PBEsol predicts that TaMo2CN2 (space group Cm) (+0.8% biaxial strain in the (100) plane) has an electronic DOS in a window of about ±0.2 eV centered on the Fermi energy of 0.295 states/eV per atom, an E$_{strain}$ of 2.937 meV atom⁻¹ and a ⟨σ$_∥$⟩ (tension positive) of 5.829 GPa.
PET-OMat-S (machine-learned potential) gives CuPt-ordered AlGaAs$_2$ a bulk modulus B of 63 GPa.
PBEsol predicts that TiMn2 (space group P63/mmc) (-2% biaxial strain in the (0001) plane) has an electronic DOS in a window of about ±0.4 eV centered on the Fermi energy of 1.236 states/eV per atom and a ⟨σ$_∥$⟩ (tension positive) of -7.762 GPa.
r2SCAN predicts that TaWSSe$_3$ (space group P3m1) (remark: doubtful: it includes the strain energy of another functional's geometry) has a heat of formation of -0.80 eV atom⁻¹.
PBE predicts that wurtzite GaAs (space group P63mc) (+1% biaxial strain in the (10-10) plane) has a lowest zone-center optical phonon frequency (negative if imaginary) of 56.39 cm-1.
PBE gives PtCoSi$_2$ (space group Pmc2$_1$) (+1.2% uniaxial strain along [100]) an a-axis lattice constant of 3.436 Å, a lattice parameter b of 5.937 Å, a c-axis length of 5.299 Å, a crystallographic density D$_x$ of 9.530 g/cm^3, an average nearest-neighbor distance of 2.309 Å and a smallest first-neighbour distance of cobalt of 2.276 Å.
LDA gives GaAlN2 (space group Pmn21) a heat of formation of -1.28 eV atom⁻¹.
PBE predicts that Pb$_6$PAs$_3$ (space group R-3m) (+1.5% biaxial strain in the (0001) plane, other dimensions held) has an E$_{strain}$ of 3.680 meV atom⁻¹ and a ⟨σ$_∥$⟩ (tension positive) of 1.157 GPa.
HSE06@PBE predicts that ferroelectric orthorhombic hafnium oxide (+1.6% biaxial strain in the (010) plane) has a calculated electronic band gap of 6.27 eV. In experiments on unstrained HfO2 (monoclinic, P21/c), the band gap is 5.7 eV.
r2SCAN gives WMo$_3$ (space group P2/m) (+1.2% uniaxial strain along [001]) an electronic DOS in a window of about ±0.2 eV centered on the Fermi energy of 0.510 states/eV per atom, an average band velocity magnitude at E$_F$ of 7.618 10⁵ m/s and an applied uniaxial stress (σ > 0 for tension) of 4.167 GPa.
PBE0 gives NaCuO (space group I4/mmm) (+2% biaxial strain in the (001) plane) a calculated electronic band gap of 3.41 eV.
PBEsol gives LaScSi$_2$O$_7$ (space group C2) (at 8 GPa) a maximum distance from La to its first-shell neighbors of 2.534 Å and a relative volume variation of -5.914 %.
LDA gives MgSnO2 (space group P4mm) a heat of formation of -2.01 eV atom⁻¹.
LDA predicts that Li$_2$NiAs$_2$ (space group Cmcm) has an atomic volume of 15.6 Å³ per atom.
GFN1-xTB (tight binding) predicts that GaAl$_3$PAs$_3$ (space group Cm) (+0.8% uniaxial strain along [010]) has an E$_{strain}$ of 0.358 meV atom⁻¹ and an applied uniaxial stress (σ > 0 for tension) of 0.651 GPa.
LDA predicts that SnGe6Pb (space group P3m1) (+1.5% biaxial strain in the (0001) plane) has a calculated electronic band gap of 0.00 eV.